1. Y3ScO6 (space group R3), (11-20) surface: r2SCAN (remark: a learned potential puts a cut that couldn't be used 0.20 J/m² lower) semilocal electron affinity 1.24 eV, semilocal ionisation energy 6.39 eV
2. Pd$_{5}$Hg$_{2}$Sn (space group P4/mmm): PBEsol bulk modulus 161 GPa
3. TaN (space group Pm): r2SCAN density 14.68 g/cm³, energy above competing phases 28 meV/atom, cohesive energy 7.70 eV/atom, states at Fermi level 0.04 per eV per atom; vs experiment: TaN (hexagonal, P-62m): cohesive energy = 7.8 eV per atom (atomization enthalpy at 298 K, thermochemical cycle); TaN (ε, hexagonal B35): density = 14.3 g/cm³
4. Nb3Ir2SnO (space group Fd-3m), (110) surface: r2SCAN surface energy 1.87 J/m²
5. Pd$_{5}$Sb$_{3}$ (space group C2/c): r2SCAN density 10.18 g/cm³, energy above competing phases 64 meV/atom, cohesive energy 3.90 eV/atom, states at Fermi level 0.43 per eV per atom
6. LiCo$_{6}$Ge$_{6}$ (space group P6/mmm): r2SCAN shear modulus 105 GPa, Young's modulus 261 GPa
7. BaSrCdMoO$_{6}$ (space group P2$_{1}$), (001)-oriented surface, against: GaAs: HSE06, as a correction to r2SCAN+rVV10 (remark: from the mean of two faces 2.3 eV apart; about 1.6 eV more on a face of like energy) ionisation energy by HSE06 5.89 eV, electron affinity by HSE06 2.10 eV
8. AgSbSe2 (space group R-3m): r2SCAN+rVV10 shear modulus 24 GPa, Young's modulus 64 GPa
9. Ta$_{3}$Co$_{2}$Au$_{2}$ (space group I4/mmm): r2SCAN largest atomic moment 1.65 μB, magnetisation 0.00 T, size of the spin polarisation at Fermi level 0.00 %, lead of parallel spins over the best other order -7 meV per magnetic atom
10. Be$_{2}$Se$_{3}$ (space group Cm), no spin: r2SCAN+rVV10 volume 19.6 Å³ per atom
11. CaBi$_{4}$Si$_{3}$O$_{13}$ (space group P6$_{3}$): r2SCAN formation energy -2.29 eV per atom
12. Sr3SiO4S (space group Pnma): r2SCAN density 3.83 g/cm³, cohesive energy 5.66 eV/atom